compound & space group & method & result \\
\hline
Fr₂GeF₆ & Fm3̄m & HSE06, of the electrons alone, at long wavelengths & optical birefringence 0.000; index of refraction (n) 1.410 \\
TlFeSe₂ & Fdd2 & r²SCAN+rVV10 & formation energy from the elements -0.39 eV atom⁻¹ \\